When the recoil ejection of O from the surface of rearranged form of fluorinated β-Ga2O3(010), with terminal F and bridging F (kick 25° from the outward normal at a random open azimuth to the O atom, which has 3 O-Ga bonds to the surface and lies 1.75 Å below the highest atom, 1.37 nm² cell at 0 K) is calculated with r2SCAN (remark: not checked against measurements), the neutral O removal energy at frozen geometry is 7.98 eV.
When the Mg-Zr pair (MgAl–ZrAl) in wurtzite AlN (charge +1, spin 1/2, about Cs symmetry, nucleus: N with 4 Al at 1.89 Å, 2.89 Å from the atom with the most spin, mean of 2 alike) is calculated with PBEsol on HSE06 geometries, the isotropic hyperfine parameter A_iso of ¹⁴N is 1.50 MHz, the dipolar hyperfine coupling T of ¹⁴N (A∥ = A_iso + 2T) is 3.27 MHz, the e²Qq/h (¹⁴N) is 0.40 MHz and the local spin population from Voronoi analysis is 0.063 electrons.
We ran r2SCAN on a He interstitial defect (He(i)) in cubic ZnS (in the lowest form on its migration path) (remark: not checked against measurements) and found that its Ω_rel at q = 0 is 4.5 Å³.
When an isolated Cr adatom at the B-type step (triangular microfacet) on Pd(111) is calculated with transition-state theory on RPBE with PBEsol's prefactor (remark: the same calculation in r2SCAN+rVV10 missed its lab check on barriers; the adatom is metastable, as it's lower once it enters or rearranges the surface; the slab's magnetism may be an artefact; the prefactor is assumed, and may be tenfold off; only a scale, as the barrier is under 3 kT), the frequency per pathway of exchange descent at the step edge at 400 °C is 2e+11 s⁻¹.
When a substitutional Ru impurity at the Ga site (RuGa) in cubic GaP (in its lowest form at each charge) is calculated with HSE06 (remark: not checked against measurements), the ΔE^f (q = +1, EF = Ev, hydrostatic, ΔV/V0 = -1.5%) is -30 meV, the ΔE^f (q = +1, EF = Ev, hydrostatic, ΔV/V0 = +1.5%) is 30 meV, the ΔEf at -2% biaxial strain in the (001) plane, lowest-energy defect orientation, q = +1, EF = E_VBM is 30 meV, the ΔEf at +2% biaxial strain in the (001) plane, lowest-energy defect orientation, q = +1, EF = E_VBM is 179 meV, the strain-induced shift in formation energy for the lowest-energy defect orientation, uniaxial stress along [110], -1% strain, q = +1, EF = E_VBM is 48 meV and the strain-induced shift in formation energy for the lowest-energy defect orientation, uniaxial stress along [110], +1% strain, q = +1, EF = E_VBM is 44 meV.
We ran PBEsol on W self-diffusion along the coincidence interface of W(110) with Al-terminated α-Al2O3(0001) (matched at 11:4 surface cells, rotated by 7.1°, Al2O3 strained by 3% and -3.4%) (remark: the same calculation in r2SCAN missed its lab check; an idealized interface; metastable, as the host can rebuild around the defect; the path in the bulk is nearly flat, and its top is unsure; the cell's two interfaces act on each other across the thin layer) and found that its activation energy in the easiest direction minus the bulk value is -2.44 eV.
When a free-standing (100) film of 5 cation layers cut from tetragonal (P42/nmc) Hf0.5Zr0.5O2 (indexed on a 3.6 × 3.6 × 5.2 Å cell, Hf and Zr in alternate planes, bare) is calculated with r2SCAN on r2SCAN+rVV10 geometries (remark: not checked against measurements; it may have no barrier to the lower form; only metastable), the surface energy γ (mean of both faces) is 1.66 J m-2, the energy with respect to the bulk monoclinic (P21/c) phase is 880.9 meV per cation and the absolute vacuum-level difference between the two surfaces is 0.00 eV.
When the Ti-N pair (Ti(Hf)–N(i)) in baddeleyite-type HfO2 (net spin 1 μB at charge 0 and 0 μB at charge -1) is calculated with HSE06 (remark: one charge is never the lowest (negative U)), the mass-weighted lattice relaxation ΔQ between the 0 and -1 charge states is 3.34 amu^½ Å and the maximum ionic displacement between the 0 and -1 charge states is 0.29 Å.
We ran RPBE on rescaled rev-vdW-DF2 geometries on inward hopping of O at the Si termination of tetragonal WSi2(112) (1.2 O atoms/nm², from its most stable site up to 2.15 Å deep to that 2.15 to 4.3 Å deep) (remark: not checked against measurements; a host atom moved far off its site; not the effective barrier, as the route passes a lower minimum that would trap the atom) and found that its saddle-point energy relative to the initial site, ZPE not included is 1.16 eV.
When the reaction Mg-O + NH3 → Mg-NH2 + H-O of one molecule with one Mg-O bond in amorphous CaMgSi2O6 (at one 1.96 Å bond picked as typical, with the attacked Mg bonded to 4 O, and the leaving O to 1 Si, 1 Mg and 1 Ca at angles of 104° and 127° to the bond) is calculated with rev-vdW-DF2 on r2SCAN+rVV10 geometries (remark: the same calculation in r2SCAN+rVV10 missed its lab check on reaction energies; a learned potential made the glass; other bonds change too; the search is unsure in glasses with a metal; the attacked bond doesn't fully break), the net reaction energy E_rxn (reference: molecule in vacuum and empty glass matrix, negative values favorable) is 1.59 eV.
When the aqueous cleavage of the Si-O bond of SiF2-O in the ring SiF2O(SiH2O)3 (a cluster model of SiO2) by H3PO4 (3 further explicit waters, etchant at 1 mol/L, associative path) is calculated with r2SCAN-D4/SMD//B3LYP-D4 (remark: this method missed its lab check), the free energy of activation ΔG_act (25 °C, max. rise from reactants or any prior minimum) is 55.6 kJ/mol and the base-10 logarithm of the per-bond Eyring rate in s⁻¹ at 25 °C and an etchant concentration of 1 mol L⁻¹ is 3.1.
When a substitutional In impurity at the Zr site (InZr) in baddeleyite (ZrO2) (charge -1) is calculated with r2SCAN + T-matrix (remark: not checked against measurements; the defect's scattering is probably a little low; a charged defect's resonance can depend on the cell's size; the host's anharmonic force constants fit less well than usual), the f_res,min from the phonon scattering phase shifts, sharp or broad resonance is 8.6 THz.
When Cl* on Al/Ru-terminated RuAl(110) (1.3 Cl atoms/nm², most stable site) is calculated with rev-vdW-DF2, the smallest of the three chlorine vibration frequencies in the rigid-lattice approximation is 95 cm⁻¹, the second lowest of the three Cl normal-mode frequencies in a rigid host is 129 cm⁻¹ and the largest of the three chlorine vibration frequencies in the rigid-lattice approximation is 222 cm⁻¹.
When an O atom (of a hydroxyl; neighbours In at 2.16 Å (which has 5 O), In at 2.36 Å (7 O), In at 2.47 Å (6 O); H at 0.979 Å; 0.98 Å from the defect) at interstitial H (charge +1; as a hydroxyl; nearest metals In at 2.7 Å, In at 2.7 Å, In at 2.8 Å, In at 2.9 Å and In at 3.0 Å) in amorphous In-Ga-O with In:Ga = 3:1 is calculated with r2SCAN (remark: not checked against measurements; a learned potential made the glass; includes a lasting rearrangement of the glass; without the cell's charged background, about 0.2 eV higher per unit of positive charge; with the core hole its sign may differ), the initial-state chemical shift of the O 1s binding energy from its mean in the defect-free film is 0.75 eV and the O 1s BE shift (initial state only, same atom, defective minus pristine) is 0.88 eV.
When the band of the antisymmetric Ge-H stretch of GeH3 bonded to Ge (2 modes per cell) at the reacting site after the step Ge2H6(g) → Ge2H5* + H* (at the two atoms of one dimer (bare Si and bare Si)) on otherwise H-covered Si(001)-2×1 (2.4 nm² cell) is calculated with rev-vdW-DF2 (remark: the product may have lower forms), the avg. bond length (stretching bonds) is 1.540 Å.
We ran HSE06 on a Cr interstitial defect (Cr(i)) in rhombohedral YOF and found that its d_min(Cr–O), q = +4 is 1.89 Å, its d_min(Cr–O), q = +3 is 2.04 Å, its d_min(Cr–O), q = +2 is 2.00 Å, its d_min(Cr–O), q = +1 is 2.21 Å, its d_min(Cr–O), q = 0 is 2.21 Å and its d_min(Cr–O), q = -1 is 2.20 Å.
When [Pd(SO4)(H2O)3] = [Pd(SO4)(OH)(H2O)2]⁻ + H⁺ in aqueous solution (ligand, in any protonation state: sulfate) is calculated with LC-ωPBE-D3(BJ)/SMD//B3LYP-D4 with no outer waters and a literature proton hydration energy (remark: the same calculation in ωB97M-V/SMD missed its lab check; the method's mean absolute error on like measurements is 4.1 log units), the −log₁₀ Ka (T = 25 °C) is 5.1.
We ran r2SCAN on dissolved Os in RhSi (space group Pnma) (rich limits set by the pure elements or spontaneous vacancies, ignoring other compounds) (remark: not checked against measurements) and found that its Q_int (equilibrium, Rh-rich, from the most stable site) is 4.17 eV and its Q_int (equilibrium, Si-rich, from the most stable site) is 5.87 eV.
When a C atom (in C4MoO4; bonded to O and Mo) of reacted Mo(CO)6 (split into C4MoO4 (on Ti), C (on Ti), O (on Ti) and CO (on Ti)) on pristine titanium (0001) substrate (coverage 0.84 per nm²) is calculated with PBEsol ΔSCF on r2SCAN+rVV10 geometries (remark: not checked against measurements; other products may be lower), the C 1s core-level shift (work function of the adsorbate-free surface added) with respect to C bound to O and Mo in gaseous molybdenum hexacarbonyl is -3.42 eV.
We ran r2SCAN-D4/SMD//B3LYP-D4 with no outer waters on the aqueous conversion of [Ti(C2H8O7P2)(OH)2(H2O)2]²⁺ (octahedral, singlet, ligand bound by 2 phosphoryl O, protonated at alcohol O and phosphoryl O ×4) to [Ti(C2H7O7P2)(OH)(H2O)3]²⁺ (octahedral, singlet, ligand bound by 2 phosphoryl O, protonated at alcohol O and phosphoryl O ×3) (balanced by liquid water; ligand, in any protonation state: 1-hydroxyethane-1,1-diphosphonate) (remark: not checked against measurements) and found that its standard free energy change ΔG° at 25 °C is -10.9 kJ/mol.
When the first transition state in the aqueous cleavage of the Si-C bond of Si(OH)3-CF3 (a cluster model of a low-k film, as made or after a plasma) by OH⁻ (3 further explicit waters, etchant at 1 mol/L, associative path; at this point: Si-O forms and H transfer) is calculated with ωB97M-V/SMD//B3LYP-D4, the Wiberg bond order between the central Si and the leaving C is 0.64, the IAO atomic charge at the Si centre is 1.75 e, the IAO charge on the leaving C is 0.56 e and the Wiberg bond index of the forming Si–O bond is 0.20.
We ran PBEsol on randomly placed Ar atoms on Mo sites in Mo (space group No. 229) (6.0 per 100 lattice sites) and found that its mass density is 9.96 g/cm3 and its relative volume difference from the pristine crystal with the same number of sites (uncertain by 0.5 percentage points or more) is 1.4 %.
When an Ni atom dissolved interstitially in amorphous Hf2Si2O5N2 (charge 0, mean over cells' lowest sites) is calculated with HSE06 on r2SCAN geometries (remark: not checked against measurements; a learned potential made the glass), the solution energy relative to a free Ni atom is -2.23 eV.
We ran r2SCAN on r2SCAN+rVV10 geometries on intact adsorbed W(NtBu)2(NMe2)2 on bare MgO(100) (coverage 0.57 per nm²) and found that its vacuum level (VL) shift due to the adsorbate, referenced to the adsorbate-free surface is -0.21 eV.